First-principles data

Crystal; Theory; Remark; Result
gas-phase ion-pair formation e⁻ + Ge(NMe2)2 → Ge(NMe2)⁺ + NMe2⁻ + e⁻; B2GP-PLYP-D3(BJ)//ωB97X-D3(BJ); not checked against measurements; thermochemical threshold energy at 0 K 8.86 eV
gas-phase dissociation Zr(SiH3)(OMe)3 → Zr(SiH3)(OMe)2 + OCH3; ωB97M-V//ωB97X-D3(BJ); not checked against measurements; bond dissociation energy at 0 K 5.10 eV